Calculated properties

With hybrid DFT (HSE06), we obtain for Zn at the Al position (ZnAl) in corundum (aluminum(III) oxide) (lowest formation energy configuration for each q) (remark: the supercell may bias an open shell's anisotropy; it may have changed its form; not checked against measurements) a defect level E(+1/0) − E_v, hydrostatic strain with ΔV/V₀ = +1.5% of 0.557 eV, an ε(+1/0) − E_VBM at +2% biaxial (001) strain of 0.449 eV and a CTL (+1/0) from the valence band edge at +1% strain, [100] uniaxial loading, most favourable orientation of 0.537 eV. Calculations on Hg on Hf's site in monoclinic HfO2 in P21/c (in its lowest form at each charge) with hybrid DFT (HSE06) (remark: the supercell may bias an open shell's anisotropy; a charge isn't stable at this strain; not checked against measurements) yield a defect level E(-1/-2) − E_v, hydrostatic strain with ΔV/V₀ = +1.5% of 1.382 eV and an ε(-1/-2) − E_VBM at +2% biaxial (001) strain of 1.330 eV.